DFT (PBEsol) gives neutral Ge_Mo in monoclinic Nb4MoGe3 [No. 15] (32-atom supercell, elemental reference states) a ΔEf of 1.08 eV.

r2SCAN meta-GGA gives rhombohedral CdAlSbSe(11-20) [No. 160] (10.8 Å thick film) an EA of 3.84 eV.

rVV10 predicts that a 2D form of PbSnSe2 (remark: doubtful) has an EA of 5.43 eV.

HSE06+D3(BJ) gives a 2D form of rhombohedral NbV3Te8 [No. 166] (1L nanosheet) (remark: doubtful: the cells may differ in a second way, such as a distortion that only some of them made, so their differences needn't come from the stated change) an E_vac − EF of 4.98 eV.

SevenNet-l3i5 (machine-learned potential) gives rhombohedral BaRh2In [No. 166] a volume of 26.2 Å^3/atom.

DFT (PBEsol) gives monoclinic HgIn2PbCl4(010) [No. 12] (4.3 Å thick film) a surface energy of 0.16 J m⁻².

r²SCAN+rVV10 gives tellurium-site vanadium in orthorhombic Sc2MnTeO8 [No. 65] (on 1 of 4 sublattice sites) a maximum site-projected spin moment of 2.585 μ_B.

HSE06 hybrid DFT predicts that cubic ordered NpAs0.75P0.25 [No. 229] (remark: doubtful: it includes the strain energy of another functional's geometry) has a mixing enthalpy with respect to Pm-3m NpAs and Pm-3m NpP of 9.640 meV atom⁻¹.